Simulation summary

Mg2HfGa5 (space group I4/mmm, No. 139), (100) slab, t_film = 6.0 Å by r2SCAN meta-GGA → density of states within about 0.2 eV of the Fermi level 0.530 states/eV per atom